PBE+D4 predicts that CdMg3O8Zn4 (Pm) (+2% [001] uniaxial strain, lateral dimensions fixed) has a harmonic average of the effective mass of holes over crystal directions of 0.665 m0.
DFT (PBEsol) predicts that O5SiW (Pm) (remark: doubtful) has a harmonic average of the effective mass of holes over crystal directions of 3.575 m0.
revPBE+D3(BJ) gives anti-CdCl2-type Cs2O a harmonic average of the effective mass of holes over crystal directions of 2.463 m0.
WC predicts that Na2O3Pt (Fddd) (under biaxial strain of -3% in the (001) plane) has a harmonic average of the effective mass of holes over crystal directions of 1.934 m0.
DFT-LDA predicts that PbGeO2 (Cmc21) (on the lattice of SnGeO2) (remark: doubtful) has a harmonic average of the effective mass of holes over crystal directions of 1.398 m0.
DFT (PBEsol) gives Br6K2Se (Fm-3m) (under biaxial strain of -0.5% in the (001) plane) (remark: doubtful) a harmonic average of the effective mass of holes over crystal directions of 0.941 m0.
SCAN gives In4SSeTe2 (P3m1) (remark: doubtful: the gap is so narrow that the bands may be inverted) a harmonic average of the effective mass of holes over crystal directions of 0.180 m0.
SCAN predicts that ZnTlGaO4 (R3m) (at 1.5 GPa) has a harmonic average of the effective mass of holes over crystal directions of 0.856 m0.
rev-vdW-DF2 predicts that S3TeW2 (Imm2) (uniaxial strain ε = +1% along [100]) (remark: doubtful: the gap is so narrow that the bands may be inverted) has a harmonic average of the effective mass of holes over crystal directions of 2.048 m0.
GLLB-SC predicts that MoO6W (P4mm) (remark: doubtful) has a harmonic average of the effective mass of holes over crystal directions of 1.706 m0.
DFT (PBE) gives trigonal As2Mg3 (under biaxial strain of -2% in the (10-10) plane) a harmonic average of the effective mass of holes over crystal directions of 0.178 m0.
r²SCAN+D3(BJ) gives GaIn3S2Te2 (P3m1) (under biaxial strain of +0.75% in the (0001) plane) a harmonic average of the effective mass of holes over crystal directions of 0.307 m0, an E(ε) − E(0) of 0.847 meV atom⁻¹ and an average of the two in-plane principal stresses (tension taken as positive) of 0.638 GPa.
DFT (r2SCAN) predicts that Al4Ga3InN8 (Cm) has a harmonic average of the effective mass of holes over crystal directions of 0.848 m0.
DFT-LDA gives Ag2NbO6Ta (R3) a harmonic average of the effective mass of holes over crystal directions of 1.753 m0.
PBEsol+D3(BJ) predicts that AsGa4PSb2 (Pm) (remark: doubtful: the gap is so narrow that the bands may be inverted) has a harmonic average of the effective mass of holes over crystal directions of 0.239 m0.
AM05 predicts that Mg2O6SiTi (Cm) (remark: doubtful) has a harmonic average of the effective mass of holes over crystal directions of 4.164 m0.